Compound	Space group	System	Theory	Result
ZrPtSSe3	-	In substituting for Zr (InZr) in a sheet, 1 out of 6	DFT-PBEsol	substitution energy 3.5 eV
Ti2In	#139	-	DFT-HSE06	calculated band gap 0.0 eV